We ran WC on BaSr3Ca4Sn4 (Pm) (remark: doubtful: it includes the strain energy of another functional's geometry) and found that its energy of mixing from BaCaSn and SrCaSn in the Pnma structure is 2.155 meV/atom.